DFT results

Mn₂V₂Cr₃Ru intermetallic (Pmmm) by AM05 (remark: doubtful: it includes the strain energy of another functional's geometry) => ΔH_mix relative to V₄Cr₃Ru (Pmmm) and Mn₄Cr₃Ru (Pmmm) -10.18 meV/atom